Computed values

monoclinic La2YLuO6 (Pm) | r²SCAN | theoretical band gap Eg 4.54 eV
orthorhombic NbMo (Cmmm), at 8 GPa | PBE (remark: without LO-TO splitting) | highest-frequency Γ mode without LO–TO splitting 260 cm^-1
tetragonal LiMnAs (P4/nmm), -0.5% biaxial strain in the (001) plane | PBEsol | magnetization M 0.00 μ_B/atom
monoclinic HfTi2VO8 (Pm) | r²SCAN (remark: doubtful) | effective mass of electrons 3.09 m_e
rutile MgF2 (P42/mnm), -3.6% biaxial strain in the (001) plane | GW (G0W0 from PBE) | theoretical band gap Eg 11.64 eV [experiment: unstrained MgF2 (P42/mnm): band gap 12.0 eV]
cubic KVH3 (Pm-3m) | r²SCAN | maximum spin magnetic moment on a single atom 2.644 μ_B
InSc4Al2N7 (I4mm) | MS2 (remark: doubtful: it includes the strain energy of another functional's geometry) | E_f -1.41 eV atom⁻¹
In3TeSeS, two-dimensional structure | PBEsol | E_vac − E_CBM 4.21 eV